hybrid DFT (HSE06) gives a Mn-for-Pt substitution in pyrochlore Bi2Pt2O7 a (0/-) charge transition level above the VBM of 0.52 eV, a (0/-) charge transition level below the CBM of 1.57 eV, a (-/2-) charge transition level above the VBM of 1.21 eV and a (-/2-) charge transition level below the CBM of 0.88 eV.
DFT (r2SCAN) gives a Mg-for-Zn substitution complexed with a N-for-O substitution in InGaZnO4 (P2/m, No. 10) (alloy with ordered site occupancy) a binding energy of the complex (energy released on pairing) for Mg_Zn^0 + N_O^0 → (Mg_Zn–N_O)^0 of -0.19 eV and a binding energy of the complex (energy released on pairing) for Mg_Zn^0 + N_O^- → (Mg_Zn–N_O)^- of -0.09 eV.